Calculated properties

At the PBEsol level, orthorhombic Cu2HgSbS4 in Fmm2 shows a near-Fermi-level density of states (DOS, window half-width ≈ 0.4 eV) of 0.321 states/eV per atom.